Computed values

compound  system  theory  remark  net s spin on the atom (in its PAW sphere) [electrons]  net p spin on the atom (in its PAW sphere) [electrons]  net d spin on the atom (in its PAW sphere) [electrons]
reduced-density amorphous InGaZnO4 (ρ = 5.24 g cm⁻³)  In atom (neighbours O at 2.01, 2.08, 2.09 and 2.11 Å; nearest metal Zn at 3.02 Å; 3.68 Å from the defect) at interstitial H (charge 0; as H on metal; nearest metals Zn at 1.8 Å, Ga at 3.1 Å, Zn at 3.2 Å, In at 3.2 Å and In at 3.3 Å)  HSE06 on r2SCAN geometries  a learned potential made the glass; this form is never the stable one in HSE06  0.000  0.000  0.000